Formula; Symmetry; Functional; Result
ilmenite-type ZnSnO3; R-3; r2SCANh; static k value 13.2
Cu₂SiSe₃; Cc, #9; strained cells' levels (r2SCAN, without spin-orbit coupling); deformation potential Ξ of the conduction band 6.5 eV